Crystal, Case, Method, Remark, Result
"germanium (110) surface, fully hydrogen-terminated with one H per top Ge atom, after adsorbing 1.5 HCl per nm²", "periodic surface cell, 1.36 nm² in area", r2SCAN+rVV10, "a rebuilt layer, which a real surface needn't reach", "mean Bader charge before modification of surface Ge bonded to 1 Cl of the added atoms 0.31 e; mean QTAIM (Bader) atomic charge of surface Ge in the modified surface, 1 added Cl attached 0.43 e; mean d(Ge–Ge) of intact back bonds, pre-modification, surface Ge receiving 1 added Cl 2.433 Å; dbb(Ge–Ge), mean over intact back bonds, after modification, surface Ge bonded to 1 added Cl 2.427 Å"
initially bare GaAs(110) surface at HCl coverage of 8.9 nm⁻², "periodic surface cell, 1.35 nm² in area", r2SCAN+rVV10, "a rebuilt layer, which a real surface needn't reach", "mean Bader charge of lifted surface Ga bonded to 1 Cl from the added atoms, before modification 0.68 e; mean Bader charge after the modification, lifted surface Ga bonded to 1 Cl of the added atoms 0.97 e; average pre-modification Ga–As bond distance over the unbroken backbonds of lifted surface Ga coordinated to 1 added Cl 2.417 Å; d_avg of uncleaved gallium–arsenic back bonds once the surface is modified (lifted surface Ga carrying 1 added Cl) 2.411 Å"
"initially bare HfN(100), after adsorbing 1.2 F per nm²", 0.81 nm² cell, r2SCAN+rVV10, -, "mean Bader charge before modification of surface Hf bonded to 1 F of the added atoms 2.04 e; mean QTAIM (Bader) atomic charge of surface Hf in the modified surface, 1 added F attached 2.40 e; ⟨d(Hf–N)⟩ of the intact back bonds before modification for surface Hf bonded to 1 of the added F atoms 2.238 Å; avg. Hf-N back bond length, modified surface, intact bonds, surface Hf with 1 added F 2.288 Å"
"hydroxylated bixbyite Y2O3(111), with 3.1 bridging OH per nm², after adsorbing 4.1 HCl per nm²", 1.94 nm² cell, r2SCAN+rVV10, "a rebuilt layer, which a real surface needn't reach", "mean Bader charge of lifted surface O bonded to 1 H from the added atoms, before modification -1.35 e; mean Bader charge after the modification, lifted surface O bonded to 1 H of the added atoms -1.20 e"
"O-precovered W(110) (θ_O = 0.5 ML, 2×1, threefold hollows) after Cl adsorption to a coverage of 14.2 nm⁻²", "periodic surface cell, 1.13 nm² in area", r2SCAN+rVV10, "a rebuilt layer, which a real surface needn't reach", "mean Bader charge of lifted surface W bonded to 4 Cl from the added atoms, before modification 0.51 e; mean Bader charge after the modification, lifted surface W bonded to 4 Cl of the added atoms 2.21 e; mean length of the intact back bonds to O, W before the modification (lifted surface W bonded to 4 Cl of the added atoms) 2.487 Å; mean length of the intact back bonds to O, W after the modification (lifted surface W bonded to 4 Cl of the added atoms) 2.603 Å"
"Ru(10-10) slab, initially bare, with Cl surface coverage of 8.7 atoms per square nanometre", "periodic surface cell, 0.92 nm² in area", r2SCAN+rVV10, r2SCAN+rVV10's magnetism here may be an artefact, "mean Bader charge before modification of surface Ru bonded to 1 Cl of the added atoms -0.03 e; mean QTAIM (Bader) atomic charge of surface Ru in the modified surface, 1 added Cl attached 0.14 e; mean d(Ru–Ru) of intact back bonds, pre-modification, surface Ru receiving 1 added Cl 2.642 Å; dbb(Ru–Ru), mean over intact back bonds, after modification, surface Ru bonded to 1 added Cl 2.643 Å"
"β-Si3N4(0001) with 6.0 OH and 6.0 NH per nm², after adsorbing 5.3 HF per nm²", 1.50 nm² cell, r2SCAN+rVV10, "a rebuilt layer, which a real surface needn't reach; the starting surface has a lower form", "mean Bader charge before modification of surface Si bonded to 1 F of the added atoms 3.23 e; mean QTAIM (Bader) atomic charge of surface Si in the modified surface, 1 added F attached 3.28 e; ⟨d(Si–N)⟩ of the intact back bonds before modification for surface Si bonded to 1 of the added F atoms 1.735 Å; avg. Si-N back bond length, modified surface, intact bonds, surface Si with 1 added F 1.716 Å"